Computed values

| Compound | Space group | Case | Theory | Remark | dE_f/dε_∥ ((001) biaxial strain, tension positive, charge state -1, EF = E_VBM) [meV/%] | dE_f/dε (uniaxial stress ∥ [100], tensile ε > 0, q = -1, EF = E_VBM) [meV/%] |
|---|---|---|---|---|---|---|
| rutile SnO2 | No. 136 | copper atom occupying a tin lattice site, in its lowest form at each charge | DD-r2SCAN | the supercell may bias an open shell's anisotropy; not checked against measurements | 56 | 11 |